Zr4HfN5 (No. 12) by GGA-PBEsol -> density 8.694 g/cm³, mean distance to the nearest neighbour 2.249 Å, lattice constant a 10.66 Å, lattice constant b 3.211 Å, lattice constant c 7.868 Å, β of the conventional cell 119.5 °
Ru4Ni3 (No. 139) by GGA-PBEsol -> density 11.30 g/cm³, mean distance to the nearest neighbour 2.546 Å, lattice constant a 2.618 Å, lattice constant c 24.90 Å, mean distance from the Ru site to its 12 nearest neighbours 2.599 Å
GeSSe (No. 12) by PBE+D3(BJ) -> density 4.882 g/cm³, mean distance to the nearest neighbour 2.454 Å, lattice constant a 13.17 Å, lattice constant b 3.520 Å, lattice constant c 6.069 Å, β of the conventional cell 117.4 °; vs experiment: GeSSe (β): density 3.6 g/cm³ (after shock compression)
rhombohedral FeLaO3, ferromagnetic (0001) planes stacked antiferromagnetically by GGA-PBE -> density 6.507 g/cm³, mean distance to the nearest neighbour 2.098 Å; vs experiment: FeLaO3 (orthorhombic, Pnma): density 6.63 g/cm³
NbZrPb2O6 (No. 160) by GGA-PBEsol -> density 8.340 g/cm³, mean distance to the nearest neighbour 2.131 Å, lattice constant a 5.776 Å, lattice constant c 14.36 Å, shortest distance from Pb to another atom 2.589 Å
In4Te (No. 114) by GGA-PBEsol -> density 7.139 g/cm³, lattice constant a 6.664 Å, mean distance from the Te site to its 8 nearest neighbours 3.189 Å
HfS2 (No. 136) by GGA-PBEsol -> density 6.061 g/cm³, mean distance to the nearest neighbour 2.495 Å, lattice constant a 6.029 Å, lattice constant c 3.657 Å, mean distance from the Hf site to its 6 nearest neighbours 2.519 Å; vs experiment: HfS2 (P-3m1): density 6.03 g/cm³
MoCrN2 (No. 164) by GGA-PBEsol -> density 8.238 g/cm³, mean distance to the nearest neighbour 2.053 Å, lattice constant a 2.766 Å, lattice constant c 5.354 Å, mean distance from the Cr site to its 6 nearest neighbours 2.021 Å
IrTaO4 (No. 65) by GGA-PBE -> density 10.49 g/cm³, mean distance to the nearest neighbour 2.015 Å, lattice constant a 6.582 Å, lattice constant b 6.661 Å, lattice constant c 3.155 Å, mean distance from the Ir site to its 6 nearest neighbours 2.044 Å
IrNb3Si4 (No. 6) by GGA-PBEsol -> density 8.208 g/cm³, mean distance to the nearest neighbour 2.485 Å, lattice constant a 4.894 Å, lattice constant b 3.818 Å, lattice constant c 6.325 Å, β of the conventional cell 93.05 °
ScInSi2O7 (No. 5) by GGA-PBEsol -> density 4.219 g/cm³, mean distance to the nearest neighbour 1.716 Å, lattice constant a 6.564 Å, lattice constant b 8.566 Å, lattice constant c 4.706 Å, β of the conventional cell 102.7 °
L10 AuCu (P4/mmm), +1% biaxial strain in the (001) plane by GGA-PBE -> density 14.35 g/cm³, mean distance to the nearest neighbour 2.716 Å, shortest distance from Cu to its first shell of neighbours 2.716 Å; vs experiment: unstrained AuCu (tetra-auricupride, P4/mmm): density 15.03 g/cm³
Sc4Se3Te3 (Cm) by PBE+D3(BJ) -> density 5.655 g/cm³, mean distance to the nearest neighbour 2.774 Å, lattice constant a 14.06 Å, lattice constant b 3.685 Å, lattice constant c 9.154 Å, β of the conventional cell 98.17 °
cubic HfO2 by GGA-PBE -> density 10.71 g/cm³; vs experiment: density 10.3 g/cm³ (fluorite, high-temperature phase)
spinel Ga2MgO4 by GGA-PBE -> density 5.015 g/cm³, mean distance to the nearest neighbour 2.000 Å, lattice constant a 8.450 Å, shortest distance from Ga to another atom 2.023 Å; vs experiment: density 5.298 g/cm³ (spinel, X-ray density), a = 8.28 Å (spinel, polycrystal)
GaNbO4 (P21/c) by r²SCAN -> density 6.301 g/cm³, mean distance to the nearest neighbour 1.994 Å, lattice constant a 4.923 Å, lattice constant b 4.948 Å, lattice constant c 4.904 Å, β of the conventional cell 90.49 °